First-principles data

According to r2SCAN meta-GGA, Ba₁₀Cu₅O₁₇ (Immm, no. 71) has a density of 6.32 g/cm³, an energy above competing phases of 27 meV/atom, a cohesive energy of 4.86 eV/atom and a states at Fermi level of 0.14 per eV per atom. According to r2SCAN meta-GGA, Fe5Ni7 (C2/m) has a density of 8.60 g/cm³, an energy above competing phases of 46 meV/atom, a cohesive energy of 4.72 eV/atom and a states at Fermi level of 0.64 per eV per atom. At the r2SCAN meta-GGA level, cubic Ti₂C shows a density of 4.47 g/cm³, an energy above competing phases of 5 meV/atom, a cohesive energy of 6.41 eV/atom and a states at Fermi level of 0.38 per eV per atom. At the r2SCAN meta-GGA level, rutile CrO2 (P42/mnm) shows a density of 4.94 g/cm³, an energy above competing phases of -25 meV/atom, a cohesive energy of 5.24 eV/atom and a states at Fermi level of 0.14 per eV per atom. Measurements on it find a density of 4.9 g/cm³ and a cohesive energy of 5.16 eV per atom. According to r2SCAN meta-GGA, Sc₇Tl₃ (Cmmm, no. 65) has a density of 6.63 g/cm³, an energy above competing phases of 72 meV/atom, a cohesive energy of 3.71 eV/atom and a states at Fermi level of 0.58 per eV per atom. At the MS2 level, TaRuBe₄ (F4̄3m, no. 216) shows a density of 8.70 g/cm³ and a states at Fermi level of 0.27 per eV per atom. According to r2SCANh, SrO₂ (Immm, no. 71) has a density of 4.38 g/cm³ and an energy above competing phases of 20 meV/atom. In experiments on SrO2 (tetragonal, I4/mmm), the density is 4.7 g/cm³. At the r2SCAN+rVV10 level, LiCaSb (Pnma, no. 62) shows a density of 3.85 g/cm³, an energy above competing phases of -89 meV/atom and a cohesive energy of 3.32 eV/atom. According to r2SCAN meta-GGA, MnPd₅ (P6̄2m, no. 189) has a density of 10.86 g/cm³, an energy above competing phases of 30 meV/atom, a cohesive energy of 4.19 eV/atom and a states at Fermi level of 0.76 per eV per atom. According to r2SCAN meta-GGA, Mo₂Ni₃Ge (R3̄m, no. 166) has a density of 9.83 g/cm³, a cohesive energy of 5.03 eV/atom and a states at Fermi level of 0.64 per eV per atom. According to r2SCAN meta-GGA, SrCa3Mg4Si8O24 (P2) has a density of 3.41 g/cm³, an energy above competing phases of 2 meV/atom and a cohesive energy of 6.20 eV/atom. At the r2SCAN meta-GGA level, Hf₂NbAl (Cmcm, no. 63) shows a density of 10.26 g/cm³, an energy above competing phases of 25 meV/atom, a cohesive energy of 5.93 eV/atom and a states at Fermi level of 0.67 per eV per atom.